Bi2GeO7Sn (No. 74)
functional: SevenNet-l3i5+D3(BJ) (machine-learned potential)
remark: doubtful: the cell and its end members may not have kept one structure
enthalpy of mixing ΔH_mix from the Fd-3m end members Bi2Sn2O7 and Bi2Ge2O7: 0.983 meV atom⁻¹